We ran DFT (r2SCAN) on Ga8 Ir3 Sr3 (Immm, No. 71) and found that its Sr 4d partial density of states at the Fermi level per eV per Sr atom is 0.33, its Ir 5d partial density of states at the Fermi level per eV per Ir atom is 0.62, its Ga 4s partial density of states at the Fermi level per eV per Ga atom is 0.039 and its Ga 4p partial density of states at the Fermi level per eV per Ga atom is 0.34.
When LuCoIr2B2 (Cmmm) is calculated with DFT (r2SCAN), the Lu 5d partial density of states at the Fermi level per eV per Lu atom is 0.21, the Lu 4f partial density of states at the Fermi level per eV per Lu atom is 0.002, the Co 3d partial density of states at the Fermi level per eV per Co atom is 0.49, the Ir 5d partial density of states at the Fermi level per eV per Ir atom is 0.24 and the B 2p partial density of states at the Fermi level per eV per B atom is 0.11.
When As1 Cr1 Mn1 (P4/nmm, No. 129) is calculated with DFT (r2SCAN), the Cr 3d partial density of states at the Fermi level per eV per Cr atom is 0.21, the Mn 3d partial density of states at the Fermi level per eV per Mn atom is 0.11, the As 4s partial density of states at the Fermi level per eV per As atom is 0.004 and the As 4p partial density of states at the Fermi level per eV per As atom is 0.090.
We ran DFT (r2SCAN) on Au5 Cu2 Pd5 (C2/m, No. 12) and found that its Pd 4d partial density of states at the Fermi level per eV per Pd atom is 0.50, its Cu 3d partial density of states at the Fermi level per eV per Cu atom is 0.13 and its Au 5d partial density of states at the Fermi level per eV per Au atom is 0.13.
We ran DFT (r2SCAN) on Ga3 Sr1 Zn2 (P6/mmm, No. 191) and found that its Sr 4d partial density of states at the Fermi level per eV per Sr atom is 0.34, its Zn 3d partial density of states at the Fermi level per eV per Zn atom is 0.012, its Ga 4s partial density of states at the Fermi level per eV per Ga atom is 0.10 and its Ga 4p partial density of states at the Fermi level per eV per Ga atom is 0.33.
When Fe1 Mn3 Pt12 (P4/mmm, No. 123) is calculated with DFT (r2SCAN), the Mn 3d partial density of states at the Fermi level per eV per Mn atom is 0.19, the Fe 3d partial density of states at the Fermi level per eV per Fe atom is 0.38 and the Pt 5d partial density of states at the Fermi level per eV per Pt atom is 0.76.
When Cu2 Ga1 La1 Sn1 (P4/nmm, No. 129) is calculated with DFT (r2SCAN), the La 5d partial density of states at the Fermi level per eV per La atom is 0.71, the La 4f partial density of states at the Fermi level per eV per La atom is 0.086, the Cu 3d partial density of states at the Fermi level per eV per Cu atom is 0.11, the Ga 4s partial density of states at the Fermi level per eV per Ga atom is 0.041, the Ga 4p partial density of states at the Fermi level per eV per Ga atom is 0.38 and the Sn 5s partial density of states at the Fermi level per eV per Sn atom is 0.028.
We ran DFT (r2SCAN) on CaAu2SnGe (P4/nmm) and found that its Ca 3d partial density of states at the Fermi level per eV per Ca atom is 0.26, its Au 5d partial density of states at the Fermi level per eV per Au atom is 0.11, its Sn 5s partial density of states at the Fermi level per eV per Sn atom is 0.095, its Sn 5p partial density of states at the Fermi level per eV per Sn atom is 0.36, its Ge 4s partial density of states at the Fermi level per eV per Ge atom is 0.043 and its Ge 4p partial density of states at the Fermi level per eV per Ge atom is 0.55.
We ran r2SCAN+rVV10 on P1 Se3 Sn4 (P2/c, No. 13) and found that its Sn 5s partial density of states at the Fermi level per eV per Sn atom is 0.17, its Sn 5p partial density of states at the Fermi level per eV per Sn atom is 0.17, its P 3p partial density of states at the Fermi level per eV per P atom is 0.40 and its Se 4p partial density of states at the Fermi level per eV per Se atom is 0.27.
When B3 C2 Gd2 (Cmmm, No. 65) is calculated with DFT (r2SCAN), the Gd 5d partial density of states at the Fermi level per eV per Gd atom is 0.39, the Gd 4f partial density of states at the Fermi level per eV per Gd atom is 0.035, the B 2p partial density of states at the Fermi level per eV per B atom is 0.12 and the C 2p partial density of states at the Fermi level per eV per C atom is 0.14.
We ran DFT (r2SCAN) on Ni13Ga5 (C2/m) and found that its Ni 3d partial density of states at the Fermi level per eV per Ni atom is 0.79, its Ga 4s partial density of states at the Fermi level per eV per Ga atom is 0.053 and its Ga 4p partial density of states at the Fermi level per eV per Ga atom is 0.13.
When Al1 Cu1 Ni1 Pt1 (F-43m, No. 216) is calculated with DFT (r2SCAN), the Ni 3d partial density of states at the Fermi level per eV per Ni atom is 0.83, the Pt 5d partial density of states at the Fermi level per eV per Pt atom is 0.33, the Cu 3d partial density of states at the Fermi level per eV per Cu atom is 0.11 and the Al 3p partial density of states at the Fermi level per eV per Al atom is 0.35.
When Ni5 Zn1 (C2/m, No. 12) is calculated with DFT (r2SCAN), the Ni 3d partial density of states at the Fermi level per eV per Ni atom is 1.03 and the Zn 3d partial density of states at the Fermi level per eV per Zn atom is 0.014.
We ran DFT (r2SCAN) on Au1 Pd6 Te1 (Fm-3m, No. 225) and found that its Pd 4d partial density of states at the Fermi level per eV per Pd atom is 0.85, its Au 5d partial density of states at the Fermi level per eV per Au atom is 0.17, its Te 5s partial density of states at the Fermi level per eV per Te atom is 0.068 and its Te 5p partial density of states at the Fermi level per eV per Te atom is 0.84.
We ran DFT (r2SCAN) on Pt9In2Sb (P4/mmm) and found that its Pt 5d partial density of states at the Fermi level per eV per Pt atom is 0.60, its In 5s partial density of states at the Fermi level per eV per In atom is 0.058, its In 5p partial density of states at the Fermi level per eV per In atom is 0.033, its Sb 5s partial density of states at the Fermi level per eV per Sb atom is 0.002 and its Sb 5p partial density of states at the Fermi level per eV per Sb atom is 0.055.
We ran DFT (r2SCAN) on ScTi3Rh12 (P4/mmm) and found that its Sc 3d partial density of states at the Fermi level per eV per Sc atom is 0.62, its Ti 3d partial density of states at the Fermi level per eV per Ti atom is 0.92 and its Rh 4d partial density of states at the Fermi level per eV per Rh atom is 0.74.